At the r2SCAN level, tetragonal NbAg(103) surface [P4/nmm] shows a surface energy of 1.65 J/m2. At the r2SCAN level, tetragonal MgZr₄O₉(312) surface [I-4] shows a surface energy of 1.51 J/m2. At the r2SCAN level, orthorhombic Mg₁₂Zn₇Al₂(001) surface [Cmmm] shows a surface energy of 0.73 J/m2. According to r2SCAN, the (0001) facet of trigonal La₂O₂(O₂) [P3₁21] has a surface energy of 0.82 J/m2. According to r2SCAN, the (001) surface of RbMo2HgSb5 [I4/mcm] has a surface energy of 0.14 J/m2. At the r2SCAN level, triclinic Li₂CaMo₆Se₈(-131) surface [P1] shows a surface energy of 0.51 J/m2. At the r²SCAN+rVV10 level, cubic Mg₄TeSe₃(331) surface [P-43m] shows a surface energy of 0.70 J/m2. According to r2SCAN, monoclinic Ga₂SeS(001) surface [C2/c] has a surface energy of 0.08 J/m2. At the r²SCAN+rVV10 level, triclinic C₁₂As₄N₁₂BrF₃₁(001) surface [P1] shows a surface energy of 0.07 J/m2. According to r²SCAN+rVV10, tetragonal KLi₃In₄Te₈(101) surface [P-4] has a surface energy of 0.32 J/m2. At the r²SCAN+rVV10 level, the (101) surface of ZnAl2Te4 [I-4] shows a surface energy of 0.59 J/m2. According to r²SCAN+rVV10, rhombohedral RbBa₆SrBi₃Te₃(13-41) surface [R3] has a surface energy of 0.60 J/m2. According to r²SCAN+rVV10, rhombohedral CsLa₂Y₂Te₅(0001) surface [R-3m] has a surface energy of 0.44 J/m2. According to r2SCAN, the (210) facet of orthorhombic CaBiZnO₂(AsO₄) [Pnma] has a surface energy of 0.83 J/m2. According to r²SCAN+rVV10, the (10-11) facet of rhombohedral GaO(OH) [R3m] has a surface energy of 1.34 J/m2. According to r2SCAN, trigonal Cr₂B₉P₁₃(0001) surface [P3m1] (spin-paired calculation) (remark: may be polar) has a surface energy of 1.93 J/m2.